First-principles data

According to PBEsol+U, AgCd2AlO4 in I-42m has a calculated energy gap of 0.00 eV.
At the HSE06 level, Au$_3$LiNa$_2$C$_6$ in R32 shows a mean atomic volume of 20.2 Å³/atom.